With r2SCAN+D3(BJ), we obtain for Te substituting for Br in a sheet of Sr2SeBr2 (1 in 14) a ΔE_sub of 3.37 eV.